First-principles data

| Formula | Case | Functional | Remark | Harmonic wavenumber of the guest with the glass held still (highest mode) [cm-1] | Harmonic wavenumber of the guest with the glass held still (2nd highest mode) [cm-1] | Harmonic wavenumber of the guest with the glass held still (3rd highest mode) [cm-1] | Harmonic wavenumber of the guest with the glass held still (4th highest mode) [cm-1] | Harmonic wavenumber of the guest with the glass held still (5th highest mode) [cm-1] | Harmonic wavenumber of the guest with the glass held still (6th highest mode) [cm-1] |
|---|---|---|---|---|---|---|---|---|---|
| a-SiO2 with a low mass density | one CO2 molecule, at one cell's lowest site, centred 3.04 Å from the nearest atom of the undisturbed glass, closest contact O to O 2.95 Å, at rest | r2SCAN+rVV10 | the glass is a bond-switching model | 2410 | 1350 | 650 | 640 | 120 | 90 |